Computed values

| formula | system | functional | result |
|---|---|---|---|
| two-atom system of uncharged Al and Xe in free space | lowest-energy electronic state found | scalar-relativistic r²SCAN | energy of the next electron configuration found above the lowest at 0.6 Å separation 0.46 eV; energy of the next electron configuration found above the lowest at 0.7 Å separation 0.79 eV; energy of the next electron configuration found above the lowest at 0.8 Å separation 0.20 eV; energy of the next electron configuration found above the lowest at 0.9 Å separation 0.02 eV; energy of the next electron configuration found above the lowest at 1 Å separation 0.11 eV; energy of the next electron configuration found above the lowest at 1.1 Å separation 0.32 eV |
| two-atom system of uncharged Fe and In in free space | lowest-energy electronic state found | scalar-relativistic r²SCAN | energy of the next electron configuration found above the lowest at 1.3 Å separation 0.10 eV; energy of the next electron configuration found above the lowest at 1.4 Å separation 0.06 eV; energy of the next electron configuration found above the lowest at 1.5 Å separation 0.78 eV; energy of the next electron configuration found above the lowest at 1.6 Å separation 0.66 eV; energy of the next electron configuration found above the lowest at 1.8 Å separation 0.20 eV; energy of the next electron configuration found above the lowest at 2 Å separation 0.30 eV |